Calculated properties

In5AlP2As3Sb (#8)
functional: r2SCAN
energy of mixing from In6P2As3Sb and Al6P2As3Sb in the Cm structure: 14.79 meV/atom

TeSe5 (P1), neutral Se vacancy (site 1 of 5), 30-atom cell
functional: PBE+D3(BJ)
remark: doubtful
theoretical gap between filled and empty levels: 0.000 eV